{"formula": "low-density amorphous InGaZnO4 (4.75 g/cm³)", "case": "O atom (bonded to 2 In and 1 Ga; 3.00 Å from the defect) at interstitial H (charge -1; as H on metal; nearest metals Zn at 1.6 Å, In at 2.5 Å, Zn at 2.7 Å, Zn at 3.0 Å and In at 3.1 Å)", "xc": "LAK on r2SCAN geometries", "remark": "such values missed their lab check; a learned potential made the glass; usually not the lowest form at this charge; includes a lasting rearrangement of the glass", "quadrupole coupling C_Q of ¹⁷O [MHz]": 5.02}